Zr2Te (space group Pnma), Te 3d core level, reference: NiTe2, in space group 164 | r²SCAN | binding energy relative to the Fermi level 573.73 eV | core-level shift 1.11 eV | initial-state shift 0.48 eV | final-state contribution to the core-level shift 0.63 eV
NiPdGe (space group No. 129), 2p core orbital of nickel, reference: NiAl, in space group 221 | r²SCAN | binding energy relative to the Fermi level 852.88 eV | core-level shift 0.08 eV | initial-state shift 0.10 eV | final-state contribution to the core-level shift -0.02 eV
NiCu (space group P4/nmm), Cu 2p core level, reference: copper, in space group 225 | r²SCAN | binding energy relative to the Fermi level 932.65 eV | core-level shift -0.05 eV | initial-state shift 0.01 eV | final-state contribution to the core-level shift -0.05 eV
Ho2Zn17 (space group No. 166), 2p core orbital of zinc, reference: zinc, in space group 194 | r²SCAN | binding energy relative to the Fermi level 1021.80 eV | core-level shift 0.00 eV | initial-state shift 0.04 eV | final-state contribution to the core-level shift -0.04 eV
tetrapalladium sulfide (Pd4S) (space group No. 114), 2p core orbital of sulfur, reference: 2H-TaS2, in space group 194 | r²SCAN | binding energy relative to the Fermi level 163.38 eV | core-level shift 2.57 eV | initial-state shift 2.94 eV | final-state contribution to the core-level shift -0.38 eV
purple plague (AuAl2) (space group Fm-3m), Au 4f core level, reference: gold, in space group 225 | r²SCAN | binding energy relative to the Fermi level 85.87 eV | core-level shift 1.87 eV | initial-state shift 1.91 eV | final-state contribution to the core-level shift -0.04 eV
lead diselenide (PbSe2) (space group No. 140), 3d5/2 core orbital of selenium | HSE06 (remark: The crystal has few states at the Fermi level, so the lifted electron may raise that level in the supercell, and the energy with it. In r2SCAN such crystals' lines lay up to 0.8 eV above those with the electron taken out) | binding energy relative to the Fermi level 53.81 eV
TiP-type zirconium monophosphide, 2p core orbital of phosphorus, reference: CoP, in space group 62 | r²SCAN | binding energy relative to the Fermi level 128.14 eV | core-level shift -1.36 eV | initial-state shift -1.60 eV | final-state contribution to the core-level shift 0.24 eV
Ti3NbN4 (space group No. 221), 3d5/2 core orbital of niobium | HSE06 | binding energy relative to the Fermi level 203.18 eV
Nb5Te4 (space group No. 87), 3d core orbital of tellurium, reference: NiTe2, in space group 164 | r²SCAN | binding energy relative to the Fermi level 573.49 eV | core-level shift 0.87 eV | initial-state shift 0.34 eV | final-state contribution to the core-level shift 0.53 eV
FePd2Se2 (space group Ibam), Pd 3d core level, reference: palladium, in space group 225 | r²SCAN | binding energy relative to the Fermi level 335.66 eV | core-level shift 0.58 eV | initial-state shift 0.14 eV | final-state contribution to the core-level shift 0.43 eV
tetragonal tungsten monoboride, 1s core orbital of boron | HSE06 | binding energy relative to the Fermi level 189.11 eV
Ti4Cu2O (space group Fd-3m), Ti 2p core level, reference: titanium, in space group 194 | r²SCAN | binding energy relative to the Fermi level 453.91 eV | core-level shift 0.11 eV | initial-state shift 0.22 eV | final-state contribution to the core-level shift -0.10 eV
ordered TiGe0.5Si1.5 (space group No. 59), 2p core orbital of silicon, reference: silicon, in space group 227 | r²SCAN | binding energy relative to the Fermi level 99.24 eV | core-level shift 0.45 eV | initial-state shift 0.83 eV | final-state contribution to the core-level shift -0.38 eV
RhSn2 (space group No. 64), 3d core orbital of tin, reference: white tin, in space group 141 | r²SCAN | binding energy relative to the Fermi level 484.92 eV | core-level shift 0.02 eV | initial-state shift -0.13 eV | final-state contribution to the core-level shift 0.15 eV
ZrSn2 (space group No. 70), 3d5/2 core orbital of tin | HSE06 | binding energy relative to the Fermi level 482.16 eV
Ta2Te3 (space group No. 12), 3d core orbital of tellurium, reference: NiTe2, in space group 164 | r²SCAN | binding energy relative to the Fermi level 572.38 eV | core-level shift -0.24 eV | initial-state shift -0.78 eV | final-state contribution to the core-level shift 0.55 eV
Ti3WN4 (space group Pm-3m), Ti 2p core level, reference: titanium, in space group 194 | r²SCAN | binding energy relative to the Fermi level 454.70 eV | core-level shift 0.90 eV | initial-state shift 1.08 eV | final-state contribution to the core-level shift -0.18 eV
ScCo2 (space group No. 227), 2p core orbital of cobalt, reference: CoTe2, in space group 164 | r²SCAN | binding energy relative to the Fermi level 778.31 eV | core-level shift 0.25 eV | initial-state shift 0.75 eV | final-state contribution to the core-level shift -0.49 eV
Sc2RuIn (space group No. 123), 3d5/2 core orbital of indium | HSE06 | binding energy relative to the Fermi level 441.14 eV
TiTaC2 (space group No. 123), 1s core orbital of carbon, reference: graphite, in space group 194 | r²SCAN | binding energy relative to the Fermi level 282.24 eV | core-level shift -2.16 eV | initial-state shift -0.78 eV | final-state contribution to the core-level shift -1.39 eV
Pt3In2 (space group No. 194), 4f core orbital of platinum, reference: platinum, in space group 225 | r²SCAN | binding energy relative to the Fermi level 71.42 eV | core-level shift 0.35 eV | initial-state shift -0.36 eV | final-state contribution to the core-level shift 0.71 eV
Ti5Ge4 (space group No. 62), 3d core orbital of germanium, reference: germanium, in space group 227 | r²SCAN | binding energy relative to the Fermi level 28.33 eV | core-level shift -1.03 eV | initial-state shift -0.77 eV | final-state contribution to the core-level shift -0.26 eV
YIrSi (space group Pnma), Y 3d5/2 core level | HSE06 | binding energy relative to the Fermi level 154.58 eV